Relaxed structures from a DFT study of these cases:
- bis(cyclopentadienyl)cobalt adsorbed on a full inhibitor layer of (dimethylamino)trimethylsilane (bound by SiMe3(NMe2) → SiC5H14N* + ½ H2; 1.9 per nm²) on bare Ru(0001)
- the reaction CoCp2 → C10H9Co* + H* (by C-H scission; CoCp2 = bis(cyclopentadienyl)cobalt) at a full inhibitor layer of (dimethylamino)trimethylsilane (bound by SiMe3(NMe2) → SiC5H14N* + ½ H2; 1.9 per nm²) on bare Ru(0001)
- the reaction [C5H14NSi]* + CoCp2 → C5H5* + [C5H14NSi]Co(C5H5)* (CoCp2 = bis(cyclopentadienyl)cobalt) at a full inhibitor layer of (dimethylamino)trimethylsilane (bound by SiMe3(NMe2) → SiC5H14N* + ½ H2; 1.9 per nm²) on bare Ru(0001)
- bis(cyclopentadienyl)cobalt adsorbed on a full inhibitor layer of (dimethylamino)trimethylsilane (bound by SiMe3(NMe2) → SiC5H14N* + ½ H2; 1.9 per nm²), less one molecule per cell, on bare Ru(0001)
- the reaction CoCp2 → C10H9Co* + H* (by C-H scission; CoCp2 = bis(cyclopentadienyl)cobalt) at a full inhibitor layer of (dimethylamino)trimethylsilane (bound by SiMe3(NMe2) → SiC5H14N* + ½ H2; 1.9 per nm²), less one molecule per cell, on bare Ru(0001)

They can include metastable forms and reference structures, such as a clean host or a free molecule. Learned potentials proposed many of the starting structures, and made any amorphous part.

A slab (C20CoH38N2Ru100Si2, net moment 1.8 μB), relaxed in r2SCAN+rVV10 with the first 50 atoms held:
163
Lattice="13.485 0 0 -6.7425 11.6784 0 0 0 25" pbc="T T F"
Ru 0 1.557 6
Ru 2.697 1.557 6
Ru 5.394 1.557 6
Ru 8.091 1.557 6
Ru 10.788 1.557 6
Ru -1.349 3.893 6
Ru 1.348 3.893 6
Ru 4.045 3.893 6
Ru 6.742 3.893 6
Ru 9.439 3.893 6
Ru -2.697 6.229 6
Ru 0 6.229 6
Ru 2.697 6.229 6
Ru 5.394 6.229 6
Ru 8.091 6.229 6
Ru -4.046 8.564 6
Ru -1.349 8.564 6
Ru 1.348 8.564 6
Ru 4.045 8.564 6
Ru 6.742 8.564 6
Ru -5.394 10.9 6
Ru -2.697 10.9 6
Ru 0 10.9 6
Ru 2.697 10.9 6
Ru 5.394 10.9 6
Ru 1.348 0.779 8.126
Ru 4.045 0.779 8.126
Ru 6.742 0.779 8.126
Ru 9.439 0.779 8.126
Ru 12.136 0.779 8.126
Ru 0 3.114 8.126
Ru 2.697 3.114 8.126
Ru 5.394 3.114 8.126
Ru 8.091 3.114 8.126
Ru 10.788 3.114 8.126
Ru -1.349 5.45 8.126
Ru 1.348 5.45 8.126
Ru 4.045 5.45 8.126
Ru 6.742 5.45 8.126
Ru 9.439 5.45 8.126
Ru -2.697 7.786 8.126
Ru 0 7.786 8.126
Ru 2.697 7.786 8.126
Ru 5.394 7.786 8.126
Ru 8.091 7.786 8.126
Ru -4.046 10.121 8.126
Ru -1.349 10.121 8.126
Ru 1.348 10.121 8.126
Ru 4.045 10.121 8.126
Ru 6.742 10.121 8.126
Ru 2.696 1.563 10.244
Ru 8.086 1.564 10.248
Ru 10.782 1.553 10.249
Ru 6.739 3.894 10.236
Ru 9.443 3.893 10.248
Ru 5.393 6.227 10.249
Ru 8.092 6.232 10.246
Ru -1.346 8.561 10.235
Ru 4.04 8.567 10.246
Ru -2.685 10.891 10.246
Ru 0.005 1.565 10.251
Ru 5.394 1.568 10.259
Ru -1.336 3.893 10.261
Ru 1.342 3.887 10.265
Ru 4.048 3.894 10.255
Ru -2.696 6.226 10.263
Ru 0 6.22 10.25
Ru 2.692 6.227 10.266
Ru -4.048 8.566 10.252
Ru 1.346 8.571 10.262
Ru 6.738 8.566 10.251
Ru -5.396 10.915 10.257
Ru 0.006 10.885 10.264
Ru 2.69 10.887 10.259
Ru 5.39 10.896 10.252
Ru 1.329 0.746 12.337
Ru 4.036 0.775 12.278
Ru 6.738 0.775 12.264
Ru 9.468 0.775 12.283
Ru 12.097 0.762 12.27
Ru 2.705 3.116 12.306
Ru 8.103 3.102 12.326
Ru 10.786 3.114 12.285
Ru -1.367 5.463 12.29
Ru 1.366 5.463 12.297
Ru 3.994 5.475 12.293
Ru 6.743 5.491 12.312
Ru 9.487 5.485 12.304
Ru -2.714 7.765 12.291
Ru -0.007 7.758 12.303
Ru 2.713 7.758 12.294
Ru 5.373 7.808 12.295
Ru 8.101 7.815 12.291
Ru -4.059 10.102 12.288
Ru -1.38 10.136 12.338
Ru 4.072 10.12 12.297
Ru 6.745 10.087 12.307
Ru -0.017 3.104 12.401
Ru 5.395 3.104 12.376
Ru 1.355 10.123 12.401
C 1.094 0.256 14.408
C -1.654 10.533 14.423
C 7.695 3.21 14.508
C 7.923 4.65 14.494
C 6.645 5.344 14.533
H 0.137 7.35 14.52
H 9.258 0.317 14.63
C 6.229 3.015 14.594
H 11.191 3.199 14.607
H 2.906 3.311 14.57
C 5.606 4.322 14.612
H -6.534 11.318 14.639
N -0.184 3.007 14.703
H 8.887 5.126 14.661
N 1.35 10.228 14.7
H -1.711 11.603 14.687
H 7.501 0.571 14.807
H 11.775 1.527 14.812
H 4.572 4.528 14.843
H 6.513 6.376 14.826
H -2.586 10.072 14.784
H -4.777 11.373 14.782
H 5.75 2.108 14.933
H 8.421 2.517 14.908
H 0.961 4.781 14.926
H -0.793 5.015 14.901
H 2.338 8.365 14.931
H 3.403 9.776 14.917
C 11.951 2.568 15.104
C 1.597 11.618 15.113
C 0.01 4.361 15.261
C 2.435 9.4 15.267
Si -0.279 9.721 15.346
Si 1.038 1.828 15.369
H -1.374 7.519 15.415
C -0.334 7.858 15.381
C 2.674 2.719 15.471
H 3.48 1.99 15.594
H 8.467 0.021 16.202
H 11.809 2.669 16.189
H 2.7 3.408 16.32
Co 6.881 4.152 16.303
H 0.185 7.48 16.269
H -0.02 4.347 16.361
H 2.422 9.431 16.367
C 0.535 1.475 17.15
C -0.342 10.272 17.148
H -0.357 0.85 17.217
H -0.466 11.353 17.245
H 1.351 0.921 17.625
H -1.219 9.808 17.608
H 0.368 2.376 17.746
H 0.528 9.972 17.739
H 9.191 3.701 17.946
H 8.123 6.169 17.93
C 8.138 3.935 17.992
C 7.573 5.242 17.987
H 7.175 1.917 18.096
C 7.074 2.992 18.063
H 4.858 3.292 18.134
C 5.849 3.721 18.092
C 6.157 5.11 18.052
H 5.442 5.919 18.059

A slab (C20CoH38N2Ru100Si2, net moment 1.8 μB), relaxed in r2SCAN+rVV10 with the first 50 atoms held:
163
Lattice="13.485 0 0 -6.7425 11.6784 0 0 0 25" pbc="T T F"
Ru 0 1.557 6
Ru 2.697 1.557 6
Ru 5.394 1.557 6
Ru 8.091 1.557 6
Ru 10.788 1.557 6
Ru -1.349 3.893 6
Ru 1.348 3.893 6
Ru 4.045 3.893 6
Ru 6.742 3.893 6
Ru 9.439 3.893 6
Ru -2.697 6.229 6
Ru 0 6.229 6
Ru 2.697 6.229 6
Ru 5.394 6.229 6
Ru 8.091 6.229 6
Ru -4.046 8.564 6
Ru -1.349 8.564 6
Ru 1.348 8.564 6
Ru 4.045 8.564 6
Ru 6.742 8.564 6
Ru -5.394 10.9 6
Ru -2.697 10.9 6
Ru 0 10.9 6
Ru 2.697 10.9 6
Ru 5.394 10.9 6
Ru 1.348 0.779 8.126
Ru 4.045 0.779 8.126
Ru 6.742 0.779 8.126
Ru 9.439 0.779 8.126
Ru 12.136 0.779 8.126
Ru 0 3.114 8.126
Ru 2.697 3.114 8.126
Ru 5.394 3.114 8.126
Ru 8.091 3.114 8.126
Ru 10.788 3.114 8.126
Ru -1.349 5.45 8.126
Ru 1.348 5.45 8.126
Ru 4.045 5.45 8.126
Ru 6.742 5.45 8.126
Ru 9.439 5.45 8.126
Ru -2.697 7.786 8.126
Ru 0 7.786 8.126
Ru 2.697 7.786 8.126
Ru 5.394 7.786 8.126
Ru 8.091 7.786 8.126
Ru -4.046 10.121 8.126
Ru -1.349 10.121 8.126
Ru 1.348 10.121 8.126
Ru 4.045 10.121 8.126
Ru 6.742 10.121 8.126
Ru 2.695 1.563 10.238
Ru 10.777 1.559 10.247
Ru 4.04 3.892 10.248
Ru 6.742 3.892 10.237
Ru -0.003 6.224 10.245
Ru 5.39 6.23 10.249
Ru -1.345 8.555 10.221
Ru 4.045 8.571 10.249
Ru 6.74 8.563 10.248
Ru -2.695 10.886 10.249
Ru 5.388 10.893 10.245
Ru 0.007 1.566 10.254
Ru 5.393 1.574 10.253
Ru 8.095 1.563 10.261
Ru -1.339 3.885 10.261
Ru 1.344 3.883 10.264
Ru 9.44 3.893 10.253
Ru -2.697 6.224 10.259
Ru 2.693 6.226 10.263
Ru 8.094 6.228 10.252
Ru -4.048 8.568 10.252
Ru 1.341 8.567 10.257
Ru -5.387 10.909 10.257
Ru 0.008 10.88 10.252
Ru 2.688 10.893 10.26
Ru 6.73 0.742 12.273
Ru 1.304 0.759 12.342
Ru 4.026 0.759 12.292
Ru 9.459 0.784 12.292
Ru 12.126 0.751 12.299
Ru 2.698 3.106 12.293
Ru 5.384 3.114 12.347
Ru 10.773 3.109 12.293
Ru -1.36 5.475 12.294
Ru 1.356 5.464 12.294
Ru 3.993 5.467 12.297
Ru 6.741 5.492 12.309
Ru 9.492 5.476 12.296
Ru -2.709 7.785 12.297
Ru -0.02 7.756 12.287
Ru 2.716 7.766 12.29
Ru 5.373 7.813 12.294
Ru 8.112 7.81 12.29
Ru -4.042 10.084 12.302
Ru -1.354 10.149 12.332
Ru 4.044 10.096 12.29
Ru 6.76 10.105 12.321
Ru 0.006 3.145 12.409
Ru 8.1 3.099 12.36
Ru 1.375 10.076 12.413
C 0.059 0.236 14.047
C -1.154 11.445 14.043
H 12.407 0.454 14.164
H 6.406 0.572 14.154
H 4.685 0.251 14.471
C 5.95 3.172 14.543
C 6.752 5.406 14.548
H 6.881 10.89 14.479
C 7.431 3.14 14.582
C 7.896 4.51 14.618
C 5.56 4.572 14.569
N -0.025 3.108 14.749
H 4.55 4.942 14.718
H -1.784 4.272 14.83
H 8.919 4.827 14.781
H 6.776 6.454 14.814
N 1.32 10.006 14.754
H 8.693 0.35 14.881
H 3.024 2.095 14.876
H 8.015 2.304 14.935
H 5.322 2.378 14.923
H 11.416 2.523 14.853
H -1.141 7.905 14.883
H 1.206 7.89 14.922
H 2.845 8.555 14.927
H 3.251 10.837 14.902
H 1.812 4.151 14.965
H 0.368 5.17 14.952
C -1.412 3.318 15.223
Si 0.628 1.501 15.296
C 0.779 4.218 15.308
C 1.82 8.715 15.281
Si -0.402 10.277 15.29
C 2.239 11.046 15.264
C 2.45 1.627 15.681
C -1.275 8.672 15.65
H -2.35 8.877 15.692
H 2.834 0.609 15.806
H -1.456 3.344 16.319
Co 6.685 4.195 16.322
H 0.751 4.211 16.408
H 1.827 8.718 16.382
H 2.25 11.069 16.362
H 2.615 2.172 16.616
H -0.964 8.274 16.621
H 6.784 0.538 16.829
H 12.229 0.897 16.851
C -0.182 1.078 16.94
C -0.354 11.202 16.93
H 0.274 0.159 17.32
H -1.382 11.29 17.296
H -0.029 1.851 17.698
H 0.22 10.684 17.703
C 5.489 4.612 18.015
H 4.462 4.944 17.975
C 6.64 5.45 18.031
H 6.638 6.529 17.992
H 5.298 2.381 18.065
H 7.987 2.388 18.146
C 5.93 3.257 18.066
C 7.351 3.26 18.104
C 7.791 4.618 18.081
H 8.816 4.953 18.102

A slab (C10H28N2Ru100Si2), relaxed in r2SCAN+rVV10 with the first 50 atoms held:
142
Lattice="13.485 0 0 -6.7425 11.6784 0 0 0 25" pbc="T T F"
Ru 0 1.557 6
Ru 2.697 1.557 6
Ru 5.394 1.557 6
Ru 8.091 1.557 6
Ru 10.788 1.557 6
Ru -1.349 3.893 6
Ru 1.348 3.893 6
Ru 4.045 3.893 6
Ru 6.742 3.893 6
Ru 9.439 3.893 6
Ru -2.697 6.229 6
Ru 0 6.229 6
Ru 2.697 6.229 6
Ru 5.394 6.229 6
Ru 8.091 6.229 6
Ru -4.046 8.564 6
Ru -1.349 8.564 6
Ru 1.348 8.564 6
Ru 4.045 8.564 6
Ru 6.742 8.564 6
Ru -5.394 10.9 6
Ru -2.697 10.9 6
Ru 0 10.9 6
Ru 2.697 10.9 6
Ru 5.394 10.9 6
Ru 1.348 0.779 8.126
Ru 4.045 0.779 8.126
Ru 6.742 0.779 8.126
Ru 9.439 0.779 8.126
Ru 12.136 0.779 8.126
Ru 0 3.114 8.126
Ru 2.697 3.114 8.126
Ru 5.394 3.114 8.126
Ru 8.091 3.114 8.126
Ru 10.788 3.114 8.126
Ru -1.349 5.45 8.126
Ru 1.348 5.45 8.126
Ru 4.045 5.45 8.126
Ru 6.742 5.45 8.126
Ru 9.439 5.45 8.126
Ru -2.697 7.786 8.126
Ru 0 7.786 8.126
Ru 2.697 7.786 8.126
Ru 5.394 7.786 8.126
Ru 8.091 7.786 8.126
Ru -4.046 10.121 8.126
Ru -1.349 10.121 8.126
Ru 1.348 10.121 8.126
Ru 4.045 10.121 8.126
Ru 6.742 10.121 8.126
Ru 2.695 1.565 10.24
Ru 5.396 1.568 10.245
Ru 8.095 1.559 10.245
Ru 6.741 3.893 10.247
Ru -0.002 6.226 10.249
Ru -1.346 8.559 10.226
Ru 4.046 8.566 10.248
Ru -2.698 10.888 10.249
Ru 0.008 10.888 10.249
Ru 5.386 10.891 10.246
Ru 0.006 1.568 10.252
Ru 10.777 1.561 10.252
Ru -1.341 3.887 10.259
Ru 1.348 3.887 10.264
Ru 4.045 3.893 10.256
Ru 9.437 3.897 10.261
Ru -2.699 6.226 10.252
Ru 2.695 6.228 10.257
Ru 5.394 6.23 10.251
Ru 8.092 6.23 10.251
Ru -4.049 8.565 10.25
Ru 1.341 8.571 10.26
Ru 6.741 8.558 10.259
Ru -5.385 10.908 10.257
Ru 2.688 10.895 10.257
Ru 12.126 0.748 12.294
Ru 1.3 0.76 12.336
Ru 4.041 0.767 12.3
Ru 6.72 0.799 12.3
Ru 9.441 0.802 12.294
Ru 2.722 3.12 12.296
Ru 8.097 3.124 12.304
Ru 10.749 3.124 12.298
Ru 5.383 3.152 12.302
Ru 4.046 5.449 12.306
Ru 6.742 5.442 12.304
Ru -1.362 5.481 12.291
Ru 1.356 5.469 12.295
Ru 9.44 5.457 12.304
Ru -2.705 7.786 12.299
Ru -0.02 7.761 12.289
Ru 2.712 7.767 12.295
Ru 5.388 7.777 12.307
Ru 8.098 7.781 12.305
Ru -4.044 10.08 12.301
Ru 4.043 10.093 12.288
Ru 6.759 10.11 12.319
Ru -1.354 10.166 12.331
Ru 0.008 3.146 12.407
Ru 1.373 10.092 12.412
C 0.053 0.231 14.038
C -1.176 11.516 14.026
H 12.401 0.451 14.158
H 6.34 0.693 14.171
H 4.648 0.29 14.463
H 6.874 10.886 14.476
N -0.014 3.111 14.724
N 1.316 10.085 14.729
H 11.418 2.55 14.834
H -1.765 4.295 14.806
H -1.12 7.954 14.846
H 3.221 10.981 14.849
H 8.619 0.457 14.878
H 3.049 2.065 14.917
H 1.841 4.13 14.95
H 0.407 5.169 14.924
H 1.241 7.969 14.925
H 2.868 8.665 14.933
C -1.401 3.339 15.197
C 2.209 11.154 15.232
Si 0.622 1.499 15.289
C 0.806 4.212 15.282
C 1.838 8.811 15.277
Si -0.411 10.34 15.265
C -1.269 8.722 15.61
H -2.347 8.91 15.648
C 2.439 1.591 15.69
H 2.798 0.563 15.806
H -1.446 3.369 16.293
H 2.243 11.158 16.329
H 0.771 4.211 16.382
H 1.838 8.827 16.377
H 2.597 2.111 16.64
H -0.958 8.326 16.582
H 6.767 0.572 16.843
H 12.199 0.911 16.82
C -0.213 1.087 16.921
C -0.37 11.236 16.917
H 0.236 0.167 17.309
H -1.398 11.31 17.287
H -0.065 1.862 17.678
H 0.205 10.696 17.675

A slab (C10H28N2Ru100Si2), relaxed in r2SCAN+rVV10 with the first 50 atoms held:
142
Lattice="13.485 0 0 -6.7425 11.6784 0 0 0 25" pbc="T T F"
Ru 0 1.557 6
Ru 2.697 1.557 6
Ru 5.394 1.557 6
Ru 8.091 1.557 6
Ru 10.788 1.557 6
Ru -1.349 3.893 6
Ru 1.348 3.893 6
Ru 4.045 3.893 6
Ru 6.742 3.893 6
Ru 9.439 3.893 6
Ru -2.697 6.229 6
Ru 0 6.229 6
Ru 2.697 6.229 6
Ru 5.394 6.229 6
Ru 8.091 6.229 6
Ru -4.046 8.564 6
Ru -1.349 8.564 6
Ru 1.348 8.564 6
Ru 4.045 8.564 6
Ru 6.742 8.564 6
Ru -5.394 10.9 6
Ru -2.697 10.9 6
Ru 0 10.9 6
Ru 2.697 10.9 6
Ru 5.394 10.9 6
Ru 1.348 0.779 8.126
Ru 4.045 0.779 8.126
Ru 6.742 0.779 8.126
Ru 9.439 0.779 8.126
Ru 12.136 0.779 8.126
Ru 0 3.114 8.126
Ru 2.697 3.114 8.126
Ru 5.394 3.114 8.126
Ru 8.091 3.114 8.126
Ru 10.788 3.114 8.126
Ru -1.349 5.45 8.126
Ru 1.348 5.45 8.126
Ru 4.045 5.45 8.126
Ru 6.742 5.45 8.126
Ru 9.439 5.45 8.126
Ru -2.697 7.786 8.126
Ru 0 7.786 8.126
Ru 2.697 7.786 8.126
Ru 5.394 7.786 8.126
Ru 8.091 7.786 8.126
Ru -4.046 10.121 8.126
Ru -1.349 10.121 8.126
Ru 1.348 10.121 8.126
Ru 4.045 10.121 8.126
Ru 6.742 10.121 8.126
Ru 2.695 1.565 10.24
Ru 5.395 1.568 10.246
Ru 8.095 1.559 10.246
Ru 6.741 3.893 10.247
Ru -0.002 6.227 10.249
Ru -1.346 8.559 10.225
Ru 4.046 8.566 10.248
Ru -2.698 10.888 10.249
Ru 0.008 10.888 10.249
Ru 5.386 10.891 10.246
Ru 0.006 1.569 10.253
Ru 10.776 1.561 10.252
Ru -1.341 3.888 10.259
Ru 1.348 3.887 10.263
Ru 4.044 3.894 10.256
Ru 9.437 3.898 10.261
Ru -2.7 6.226 10.252
Ru 2.696 6.228 10.257
Ru 5.394 6.23 10.251
Ru 8.093 6.23 10.251
Ru -4.049 8.565 10.25
Ru 1.341 8.571 10.261
Ru 6.741 8.558 10.259
Ru -5.385 10.909 10.257
Ru 2.688 10.895 10.257
Ru 12.126 0.748 12.294
Ru 1.299 0.761 12.336
Ru 4.04 0.767 12.3
Ru 6.719 0.797 12.299
Ru 9.441 0.802 12.294
Ru 2.722 3.12 12.296
Ru 8.098 3.126 12.304
Ru 10.749 3.125 12.297
Ru 5.382 3.153 12.301
Ru 4.047 5.449 12.306
Ru 6.743 5.441 12.304
Ru -1.362 5.481 12.29
Ru 1.356 5.47 12.295
Ru 9.439 5.457 12.305
Ru -2.705 7.786 12.298
Ru -0.019 7.762 12.29
Ru 2.711 7.766 12.295
Ru 5.387 7.777 12.307
Ru 8.099 7.781 12.305
Ru -4.044 10.081 12.301
Ru 4.044 10.092 12.287
Ru 6.76 10.11 12.319
Ru -1.354 10.166 12.33
Ru 0.009 3.146 12.407
Ru 1.376 10.096 12.413
C 0.053 0.231 14.038
C -1.179 11.509 14.028
H 12.402 0.453 14.158
H 6.335 0.686 14.174
H 4.646 0.279 14.467
H 6.874 10.887 14.476
N -0.009 3.111 14.725
N 1.324 10.111 14.73
H 11.423 2.552 14.84
H -1.758 4.296 14.806
H -1.026 7.915 14.826
H 3.199 11.072 14.842
H 8.559 0.502 14.87
H 3.053 2.058 14.92
H 1.849 4.125 14.947
H 0.418 5.168 14.922
H 1.323 7.995 14.933
H 2.923 8.749 14.963
C -1.394 3.342 15.2
C 2.182 11.212 15.226
Si 0.624 1.498 15.289
C 0.815 4.21 15.281
C 1.883 8.859 15.291
Si -0.409 10.325 15.259
C -1.228 8.682 15.58
H -2.313 8.83 15.578
C 2.441 1.584 15.691
H 2.797 0.555 15.805
H -1.437 3.375 16.296
H 2.218 11.222 16.323
H 0.781 4.209 16.38
H 1.865 8.879 16.391
H 2.6 2.101 16.642
H -0.937 8.3 16.564
H 12.199 0.912 16.819
H 6.71 0.545 16.869
C -0.213 1.087 16.922
C -0.401 11.197 16.924
H 0.234 0.168 17.311
H -1.432 11.238 17.289
H -0.066 1.864 17.677
H 0.185 10.661 17.676

A slab (C20CoH38N2Ru100Si2, net moment 0.8 μB), relaxed in r2SCAN+rVV10 with the first 50 atoms held:
163
Lattice="13.485 0 0 -6.7425 11.6784 0 0 0 25" pbc="T T F"
Ru 0 1.557 6
Ru 2.697 1.557 6
Ru 5.394 1.557 6
Ru 8.091 1.557 6
Ru 10.788 1.557 6
Ru -1.349 3.893 6
Ru 1.348 3.893 6
Ru 4.045 3.893 6
Ru 6.742 3.893 6
Ru 9.439 3.893 6
Ru -2.697 6.229 6
Ru 0 6.229 6
Ru 2.697 6.229 6
Ru 5.394 6.229 6
Ru 8.091 6.229 6
Ru -4.046 8.564 6
Ru -1.349 8.564 6
Ru 1.348 8.564 6
Ru 4.045 8.564 6
Ru 6.742 8.564 6
Ru -5.394 10.9 6
Ru -2.697 10.9 6
Ru 0 10.9 6
Ru 2.697 10.9 6
Ru 5.394 10.9 6
Ru 1.348 0.779 8.126
Ru 4.045 0.779 8.126
Ru 6.742 0.779 8.126
Ru 9.439 0.779 8.126
Ru 12.136 0.779 8.126
Ru 0 3.114 8.126
Ru 2.697 3.114 8.126
Ru 5.394 3.114 8.126
Ru 8.091 3.114 8.126
Ru 10.788 3.114 8.126
Ru -1.349 5.45 8.126
Ru 1.348 5.45 8.126
Ru 4.045 5.45 8.126
Ru 6.742 5.45 8.126
Ru 9.439 5.45 8.126
Ru -2.697 7.786 8.126
Ru 0 7.786 8.126
Ru 2.697 7.786 8.126
Ru 5.394 7.786 8.126
Ru 8.091 7.786 8.126
Ru -4.046 10.121 8.126
Ru -1.349 10.121 8.126
Ru 1.348 10.121 8.126
Ru 4.045 10.121 8.126
Ru 6.742 10.121 8.126
Ru 0.003 1.563 10.248
Ru 5.396 1.558 10.247
Ru 4.046 3.898 10.25
Ru 6.741 3.892 10.244
Ru -2.688 6.231 10.231
Ru 5.383 6.228 10.248
Ru 8.099 6.227 10.242
Ru -4.049 8.558 10.25
Ru -1.349 8.565 10.237
Ru 4.038 8.567 10.245
Ru -2.687 10.889 10.24
Ru 2.689 1.561 10.25
Ru 8.084 1.558 10.253
Ru 10.779 1.554 10.257
Ru -1.344 3.893 10.256
Ru 1.346 3.889 10.257
Ru 9.444 3.904 10.257
Ru 0.001 6.219 10.251
Ru 2.691 6.225 10.261
Ru 1.347 8.572 10.262
Ru 6.737 8.56 10.255
Ru -5.397 10.916 10.254
Ru 0.003 10.888 10.259
Ru 2.69 10.889 10.258
Ru 5.389 10.899 10.251
Ru 1.335 0.744 12.334
Ru 4.053 0.783 12.275
Ru 6.719 0.805 12.276
Ru 9.465 0.775 12.285
Ru 12.1 0.765 12.276
Ru 2.73 3.127 12.308
Ru 5.369 3.091 12.283
Ru 8.078 3.089 12.335
Ru 10.803 3.09 12.284
Ru -1.356 5.454 12.302
Ru 1.35 5.466 12.291
Ru 4.02 5.464 12.3
Ru 6.704 5.451 12.312
Ru -2.718 7.777 12.313
Ru 0.002 7.766 12.298
Ru 2.712 7.754 12.294
Ru 5.361 7.801 12.293
Ru 8.09 7.83 12.288
Ru -4.063 10.094 12.284
Ru -1.384 10.133 12.34
Ru 4.078 10.122 12.297
Ru 6.742 10.08 12.303
Ru -0.002 3.106 12.394
Ru 9.397 5.44 12.44
Ru 1.354 10.131 12.396
H -2.715 6.217 13.409
C 8.237 4.818 14.027
C 1.251 0.305 14.425
C -1.642 10.485 14.439
H 3.128 3.434 14.547
H 0.228 7.376 14.518
H 9.263 0.384 14.609
C 7.039 5.502 14.602
H 6.86 6.571 14.563
H 9.082 2.817 14.711
N -0.028 3.05 14.703
H 11.354 3.249 14.684
C 8.243 3.499 14.701
N 1.373 10.285 14.69
H -6.359 11.367 14.705
H -1.736 11.553 14.698
H 7.504 0.64 14.766
H -0.578 5.079 14.825
H -2.556 9.987 14.799
H -4.597 11.433 14.759
H 11.934 1.58 14.886
H 1.162 4.798 14.886
H 2.405 8.447 14.932
H 3.438 9.881 14.883
C 8.34 0.007 15.087
C -1.362 2.622 15.163
C 0.195 4.413 15.222
Si 1.233 1.898 15.346
C 2.483 9.488 15.252
C 2.869 2.799 15.412
C -0.227 7.87 15.397
Si -0.233 9.733 15.352
H 3.68 2.071 15.508
H -1.254 7.506 15.47
C 6.438 4.654 15.588
C 7.173 3.443 15.655
H -3.936 7.525 15.825
H -2.372 5.358 15.926
Co 8.352 5.028 16.127
H 8.467 0.098 16.175
H 5.575 4.906 16.187
H 6.963 2.616 16.319
H -1.459 2.734 16.252
H 2.893 3.459 16.287
H 0.154 4.435 16.322
H 0.331 7.507 16.267
H 2.487 9.536 16.352
C 9.456 6.721 16.542
C -3.198 5.557 16.59
C 0.782 1.579 17.151
C -0.291 10.281 17.157
H -0.099 0.942 17.255
H -0.444 11.357 17.263
C 8.435 6.573 17.514
H 1.619 1.049 17.616
C 9.784 4.689 17.593
H -1.149 9.787 17.625
H 0.616 2.491 17.731
H 7.627 7.264 17.698
H 0.594 10.002 17.735
H 10.177 3.72 17.858
C 8.614 5.3 18.14
H 7.976 4.876 18.899
